Calculated properties

CsCu₃O₂ [P3̄m1, No. 164], Ni_Cu defect, 1 in every 18 substituted / r2SCAN+rVV10 (remark: doubtful: it includes the strain energy of another functional's geometry) / substitutional energy 0.39 eV
CaIrInGa₂Al [Pmma, No. 51], Zr_Ca defect, 1 in every 4 substituted / SOGGA (remark: doubtful: it includes the strain energy of another functional's geometry) / substitutional energy 0.61 eV
wolframite-type ScTaO4 [P2/c], Ce substituting for Sc, 1 in 4 / DFT (r2SCAN) (remark: doubtful: it includes the strain energy of another functional's geometry) / substitutional energy 0.69 eV
Rb2NaHgF6 [Fm-3m], Ag substituting for Hg, 1 in 4 / MACE-MPA-0 (machine-learned potential) / substitutional energy 0.20 eV